Calculated properties

La/Ta co-substituted rutile TiO₂ (1 La and 1 Ta per 8 f.u., each replacing one Ti) (lowest arrangement found, stress-free, space group P1, the ideal rutile cell's axes a ≤ b) was studied in r²SCAN+rVV10 (remark: this method missed its lab check; the rutile cell is partly reconstructed; the cell is polar, so this may be a frozen ferroelectric's response; undoped rutile TiO2 comes out much too soft), where its soft TO mode frequency for E ∥ a equals 48 1/cm, its frequency of the b-polarised soft phonon equals 214 1/cm, its frequency of the c-polarised soft phonon equals 104 1/cm, its proportion of the ionic dielectric response along a arising from the soft phonon equals 0.19, its fraction of the b-axis ionic permittivity due to the soft mode equals 0.11 and its c-axis soft-mode contribution normalized to the c-axis ionic dielectric constant equals 0.32.

Within HISS, interstitially incorporated C close to where the SiO₂ film meets the 4H-SiC(11-20) substrate (0.9 Å into the amorphous SiO2 from interface 1, bonded to 1 C + 2 Si at charge +2, bonded to 1 C + 2 Si at charge -2) (remark: one site in one model; shallow levels aren't counted; includes a wider rearrangement of the stack; the defect moves or rebonds away from this site; its depth differs with its charge) is found to have an equilibrium defect charge at E_F − E_V = 0, referenced to the 4H-SiC valence band of 2 e and an equilibrium defect charge with E_F aligned to the bottom of the conduction band of 4H-SiC of -2 e.

a single Cu adatom on Mo(110) under 3% of biaxial tension was studied in transition-state theory on r²SCAN+rVV10 (remark: not checked against measurements), where its hopping rate per path in the easiest direction at 25 °C equals 1.7e+07 s⁻¹, its hopping rate per path in the easiest direction at 100 °C equals 1.6e+08 s⁻¹, its hopping rate per path in the easiest direction at 250 °C equals 2e+09 s⁻¹ and its hopping rate per path in the easiest direction at 400 °C equals 8e+09 s⁻¹.

An O atom (bonded to 1 In and 2 Ga; 3.17 Å from the defect) at an O vacancy holding one H (charge +1; as H on metal; the missing O was bonded to 3 In and 1 Ga; nearest metals In at 1.9 Å, In at 2.1 Å, Ga at 2.4 Å, In at 2.4 Å and Ga at 3.3 Å) in amorphous InGaZnO4 was studied in LAK on r²SCAN geometries (remark: such values missed their lab check; a learned potential made the glass; includes a lasting rearrangement of the glass), where its ¹⁷O quadrupole coupling constant (C_Q) equals 4.57 MHz.